When CsLaF4 (P4/mmm) is calculated with r2SCAN+rVV10, the decomposition energy ΔE_d (compound minus competing phases) is 36 meV atom⁻¹. When Ca2Mn2AsCl5 (R-3m) is calculated with r2SCAN+U+rVV10, the decomposition energy ΔE_d (compound minus competing phases) is 44 meV atom⁻¹.